ordered Ga0.5Al0.5Sb [P2/m, no. 10] was studied in GGA-PBEsol, where its ΔHf equals 0.00 eV per atom. 1T-VTe2 [P-3m1, no. 164] (on the lattice of PtTe2) was studied in GGA-PBEsol, where its calculated Eg equals 0.00 eV. Within GGA-PBEsol, NbTaAl2O8 [Cm, no. 8] (remark: doubtful: it includes the strain energy of another functional's geometry) is found to have a ΔHf of -2.95 eV per atom. Within r²SCAN, Hf2ZrBa3O9 [P4/mmm, no. 123] (+1% biaxial strain in the (001) plane) is found to have an atomic volume of 14.8 Å^3/atom. MnCaSSe [Cm, no. 8] (+0.8% uniaxial strain along [100]) was studied in AM05, where its total magnetic moment per atom equals 0.00 μ_B/atom. Within Tersoff (force field), Ge3Si7 [Imm2] (-1.6% biaxial strain in the (001) plane) is found to have a strain energy of 4.969 meV/atom and an average in-plane stress (σxx + σyy)/2 (tensile > 0) of -2.418 GPa. B6P [R-3m, no. 166] was studied in r²SCAN, where its calculated lowest direct bandgap equals 2.751 eV. Within GGA-PBE, CoPdGe [P3m1] is found to have an atomic volume of 14.1 Å^3/atom.